SrCO$_3$ [R3m], +2% [1-100] uniaxial strain / HSE12s / calculated lowest direct bandgap 6.920 eV / E(ε) − E(0) 1.875 meV per atom / uniaxial tensile stress (negative in compression) 2.320 GPa
RuAu [P-3m1] / PET-OMAD-S (machine-learned potential) / Voigt–Reuss–Hill shear modulus 68.89 GPa / VRH Young's modulus 186.5 GPa / elastic constant C$_{11}$ 374.8 GPa / elastic constant C$_{12}$ 185.9 GPa / elastic constant C$_{13}$ 132.0 GPa / elastic constant C$_{33}$ 292.9 GPa
Mg$_3$BN$_3$ [P4/mmm] / hybrid DFT (HSE06) / lowest Γ-point phonon frequency excluding acoustic modes (imaginary reported as negative) 151.4 cm-1
InGa$_2$Al$_2$Sb$_5$ [Cm] / r2SCAN+rVV10+SOC (remark: doubtful: it includes the strain energy of another functional's geometry) / formation enthalpy -0.21 eV per atom